Computed values

Crystal	Symmetry	Case	Method	Remark	Result
AgInSe2 (AISe)	-	(11-20) surface slab, about 9 Å thick, orientation given in the ordered crystal's axes, with tellurium in place of the outermost selenium	HISS	-	IP 6.08 eV
Ta2InSe2S2(100) surface	Imm2	slab thickness = 5.1 Å	r2SCAN meta-GGA	-	surface energy σ 0.89 J/m2
Mg9In2Al	P4/mmm	neutral Al interstitial, 48-atom cell, from the pure elements	r2SCAN+SOC	doubtful: it includes the strain energy of another functional's geometry	formation enthalpy 1.53 eV
Ti2NiPtAl10	I4/mmm	-	HSEsol	-	electronic DOS in a window of about ±0.4 eV centered on the Fermi energy 0.365 states/eV per atom; energy relative to the composition-weighted average of TiNiAl5 and TiPtAl5 in their P4/mmm forms 2.683 meV per atom